Computed values

With BEEF-vdW, we obtain for SrCaPtCuAl4 (C2) (C2 order) (remark: doubtful: it includes the strain energy of another functional's geometry) a formation energy of -0.52 eV/atom.